Simulation summary

r²SCAN with semicore states predicts that a Zn atom (bonded to 4 O at 1.92 to 2.39 Å) in a-InGaZnO4 (cooling rate 3 K/ps) (defect-free quenched configuration #1) (remark: such values missed their lab check; a learned potential made the glass) has a C_Q (e²qQ/h) of ⁶⁷Zn of 38.6 MHz.